DFT results

As2 B5 P2 Sb1 (#160); LDA; calculated bandgap 0.48 eV
Nb1 S1 (#187); optB86b-vdW; calculated bandgap 0.00 eV
Au3 Cu3 Ga2 (#47); BEEF-vdW; calculated bandgap 0.00 eV
ordered Sb2S1.5Te1.5 (#8); LDA; calculated bandgap 0.52 eV
Sr2IrPtSi2 (P-4m2); BLYP; calculated bandgap 0.00 eV
Tl2ZnF4 (I4/mmm), +1% biaxial strain in the (001) plane; PBEsol; calculated bandgap 3.46 eV
Cu3 Se2 Tl1 (#12), +3% biaxial strain in the (001) plane; r2SCAN; calculated bandgap 0.44 eV
Cr1 Cu1 I6 Rb2 (#164); PBEsol+DMFT; calculated bandgap 0.45 eV